## rutile SnO₂ [P4₂/mnm, #136], zinc substituting for tin (Zn_Sn), charge 0, spin 1, about C2v symmetry, nucleus: Sn with 6 O at 2.01 to 2.08 Å, 4.71 Å from the atom with the most spin, mean of 2 alike
DD-PBE0 on HSE06 geometries results
remark: a lower, rearranged state exists; the isotropic part lacks core polarization
a_iso(¹¹⁹Sn): 7.12 MHz
anisotropic ¹¹⁹Sn hyperfine coupling constant b (A∥ = a + 2b): 0.14 MHz